First-principles data

## ordered Sr₀.₅Ca₀.₅TiO₃ (100) (I4̄2m), 5.4 Å film
GGA-PBE results
electron affinity: 2.4 eV

## WCrSi4 (C2/m), (100) surface, 3.8 Å film
GGA-PBE results
remark: doubtful: it includes the strain energy of another functional's geometry
surface energy: 2.3 J/m²

## Nb₂TaCN₂ (010) (Immm), 6.6 Å film
GGA-PBE results
density of states within about 0.2 eV of the Fermi level: 0.606 states/eV per atom

## ordered PbS₀.₈Te₀.₂ (C2/m)
GGA-PBE results
lattice constant a: 14.30 Å
lattice constant b: 4.317 Å
lattice constant c: 10.62 Å
density: 7.518 g/cm³
mean distance to the nearest neighbour: 2.985 Å
β of the conventional cell: 119.5 °